Calculated properties

DFT (r2SCAN) run on Ti2AlC [P63/mmc], In migration by the interstitial mechanism (remark: not checked against measurements) finished: migration barrier within the (001) plane = 0.78 eV, upper-bound activation energy for migration in three dimensions = 9.51 eV, dissolution energy of In at the rate-limiting saddle point (reference: bulk indium) = 1.58 eV
DFT (PBEsol) run on C-type Y2O3, Mn diffusing interstitially, path: the lowest for long-range travel, charge +3 (remark: depends on the cell's size; not checked against measurements) finished: diffusion energy barrier = 1.06 eV
PBEsol on r2SCAN geometries run on HfN [Fm-3m, cubic], La diffusion via vacancies, substituting for Hf, as a complex with a vacant Hf site (remark: not checked against measurements; activation energies built on it missed their lab check) finished: migration energy for three-dimensional diffusion = 4.62 eV, energy of the highest solute–vacancy exchange transition state above the lowest-energy solute–vacancy pair = 3.61 eV
DFT (PBEsol) run on diffusion of the interstitial O along the coincidence interface of tetragonal MoSi2(110) with TiN(001), near-coincidence 6:12 cell, rotated through 1.7°, TiN layer under 2.7% and -3.8% in-plane strain (remark: the same calculation in r2SCAN missed its lab check; an idealized interface) finished: migration barrier along [-111] = 0.92 eV, migration activation energy in-plane, at right angles to [-111] = 0.92 eV, lowest-direction migration energy relative to bulk = 0.05 eV, migration barrier in the easiest direction minus the bulk's, plus the segregation energy = -3.11 eV
RPBE run on diffusion of the pair of substitutional Ti and a vacancy on Si sites along the (112)[1-10] symmetric tilt grain boundary in C11b WSi2 (remark: not checked against measurements; may depend on the cell's width) finished: migration barrier along [1-10] = 2.44 eV, lowest-direction migration energy relative to bulk = 1.26 eV, migration barrier in the easiest direction minus the bulk's, plus the segregation energy = -0.66 eV
DFT (r2SCAN) run on diffusion of the pair of substitutional Ru and a vacancy on Al sites in bulk CsCl-type IrAl (remark: not checked against measurements) finished: energy barrier for migration = 3.77 eV
RPBE run on diffusion of the pair of substitutional Zr and a vacancy on Ru sites along the Σ3 (112)[1-10] symmetric tilt grain boundary in CsCl-type RuAl (remark: not checked against measurements; a path might leave an antisite behind) finished: migration barrier along [1-10] = 2.51 eV, migration barrier along [11-1] = 3.58 eV, lowest-direction migration energy relative to bulk = 0.19 eV, migration barrier in the easiest direction minus the bulk's, plus the segregation energy = -0.92 eV
optB86b-vdW on r2SCAN geometries run on NbAl3 [I4/mmm, tetragonal], Sc diffusion via vacancies, substituting for Al, as a complex with a vacant Al site (remark: not checked against measurements; activation energies built on it missed their lab check) finished: migration barrier within the (001) plane = 1.16 eV, upper-bound activation energy for migration in three dimensions = 1.61 eV, energy of the highest solute–vacancy exchange transition state above the lowest-energy solute–vacancy pair = 0.30 eV
RPBE run on diffusion of the interstitial B along the Σ11 (113)[1-10] symmetric tilt grain boundary in fluorite NiSi2 (remark: not checked against measurements; some host atoms leave their sites in the lowest form) finished: migration barrier along [33-2] = 1.91 eV
DFT (r2SCAN) run on OsAl [Pm-3m, cubic], Mo diffusion via vacancies, initial configuration Mo on Os site plus V(Os), ground-state pair has Mo shifted to the Al site (remark: not checked against measurements; an upper bound; activation energies built on it missed their lab check) finished: migration energy for three-dimensional diffusion = 3.27 eV, energy of the highest solute–vacancy exchange transition state above the lowest-energy solute–vacancy pair = 2.13 eV
PBEsol on r2SCAN geometries run on TaSi2 [P6222, hexagonal], Sb diffusing interstitially (remark: not checked against measurements) finished: migration energy along [001] = 2.43 eV, migration energy for three-dimensional diffusion = 2.99 eV, dissolution energy of Sb at the rate-limiting saddle point (reference: bulk antimony) = 8.12 eV